Computed values

NaBa4CuO4(CO3)2 (I-42m)
functional: DFT-r2SCAN
lattice vibrational free energy at 50 K: 74 meV/atom
lattice vibrational free energy at 100 K: 71 meV/atom
lattice vibrational free energy at 200 K: 58 meV/atom
lattice vibrational free energy at 298 K: 36 meV/atom
lattice vibrational free energy at 600 K: -64 meV/atom
lattice vibrational free energy at 1000 K: -250 meV/atom